First-principles data

Sr2Ir3Ga (R-3m, rhombohedral) | r2SCAN | net magnetic moment: 0.00 μB per atom
Ce2SbO2 (I4/mmm, tetragonal) | r2SCAN | net magnetic moment: 0.28 μB per atom
Rb2Bi2SnS6 (P-3) | r2SCAN | net magnetic moment: 0.00 μB per atom
Ba2CaGe2O7 (P-421m, tetragonal) | r2SCANh | net magnetic moment: 0.00 μB per atom
FeMoTeO6 (P21212, orthorhombic) | r2SCAN+U | net magnetic moment: 0.00 μB per atom
Ga2VSe4 (P-3m1) | r2SCAN+rVV10 | net magnetic moment: 0.00 μB per atom
Sc2MnCo4Al (R-3m, rhombohedral) | r2SCAN | net magnetic moment: 0.00 μB per atom
K2CuTaSe4 (Fddd) | r2SCAN+rVV10 | net magnetic moment: 0.00 μB per atom
HgF4 (mercury(IV) fluoride) (P21/c, monoclinic) | optB86b-vdW | net magnetic moment: 0.00 μB per atom
Na3Mn4O8 (C2/m) | r2SCAN | net magnetic moment: 0.00 μB per atom
NaTiO2 (Pmmn, orthorhombic) | r2SCAN | net magnetic moment: 0.00 μB per atom
Th3SnN (Pm-3m, cubic) | r2SCAN | net magnetic moment: 0.00 μB per atom
NaCuPt2O6 (Cmmm, orthorhombic) | r2SCAN | net magnetic moment: 0.00 μB per atom
K4PdSn4 (I-4, tetragonal) | r2SCAN | net magnetic moment: 0.00 μB per atom
BeTiN2 (P21/c) | r2SCANh | net magnetic moment: 0.00 μB per atom
PdPtGe (P4/nmm) | r2SCAN | net magnetic moment: 0.00 μB per atom